First-principles data

| Crystal | Case | Method | Remark | Result |
|---|---|---|---|---|
| bare monoclinic ZrO2(-111) | F atom (bonded to Si, and to Zr of the surface; F-Si 1.67 Å, F-surface Zr 2.35 Å) of intact adsorbed SiF4, coverage 0.75 per nm² | r2SCAN ΔSCF on r2SCAN+rVV10 geometries | its lab check passed, but had no case like this; at best metastable, as a reacted form is lower | binding energy E_b of the fluorine 1s level with respect to the vacuum level of the surface without adsorbates (calibrated to one measured line) 691.84 eV |
| GaP(001)-2×4 mixed-dimer surface, clean | reaction H2O(g) → OH* + H* (dissociative adsorption; OH goes to the Ga atom and H to the P atom) at the two atoms of one dimer (bare Ga and bare P), calculated in a cell of 2.36 square nanometers | transition-state theory on r2SCAN+rVV10 | this method missed its lab check on barriers | log10 of the pseudo-first-order rate constant (s⁻¹) for reaction of a free site with the gas at 1 Torr and 400 °C 2.4; log10 of the pseudo-first-order rate constant (s⁻¹) for reaction of a free site with the gas at 1 Torr and 550 °C 2.5; log10 of the pseudo-first-order rate constant (s⁻¹) for reaction of a free site with the gas at 1 Torr and 700 °C 2.6; base-10 logarithm of the forward reaction rate constant (s⁻¹) from the adsorbed complex at 400 °C 7.6; base-10 logarithm of the forward reaction rate constant (s⁻¹) from the adsorbed complex at 550 °C 8.4; base-10 logarithm of the forward reaction rate constant (s⁻¹) from the adsorbed complex at 700 °C 8.9 |